Calculated properties

formula, case, method, remark, result
surface decomposition of AlClF* to AlCl* + F* on the Al termination of Al3Ti(110), -, r2SCAN+rVV10//rev-vdW-DF2, the same calculation in rev-vdW-DF2 missed its lab check, "intrinsic activation energy of the surface step, from the adsorbed reactant 0.67 eV"
SiH2I2 adsorbed on Si-terminated C49-TiSi2(021) (axes a < c < b), -, detailed balance with unit sticking on optB88-vdW//rev-vdW-DF2, the same calculation in rev-vdW-DF2 missed its lab check on binding energies, base-10 logarithm of the desorption rate constant in s⁻¹ at 200 °C 11.1; base-10 logarithm of the desorption rate constant in s⁻¹ at 300 °C 12.0; base-10 logarithm of the desorption rate constant in s⁻¹ at 400 °C 12.6
Si0.5Ge0.5(100)-(2×1):H with one H per dimer atom, "C atom (in C5H9O2; bonded to H, O and 2 C) of reacted acetylacetone (enol) (turned into C5H9O2 (with H from the slab, on Si)), 0.82 nm⁻² coverage", PBEsol ΔSCF on r2SCAN+rVV10 geometries, not checked against measurements; one random arrangement of the alloy; other products may be lower, "C 1s binding energy shift vs. gas-phase acetylacetone (reference C bonded to O and 2 C, bond lengths to non-H atoms 1.31, 1.38 and 1.49 Å) -1.94 eV"
reaction Al(CH3CH(CH2)CH3)2(hfac)* → Al(CH3CH(CH2)CH3)2* + hfac* on Al-terminated θ-CuAl2(001), hfac: hexafluoroacetylacetonate, harmonic transition-state theory on r2SCAN+rVV10//rev-vdW-DF2, the same calculation in rev-vdW-DF2 missed its lab check on barriers; DFT didn't follow the whole path, log10 of the forward rate constant in s⁻¹ at 200 °C 4.4; log10 of the forward rate constant in s⁻¹ at 300 °C 6.1; log10 of the forward rate constant in s⁻¹ at 400 °C 7.3; base-10 logarithm of the reactive sticking coefficient at 300 °C 0.0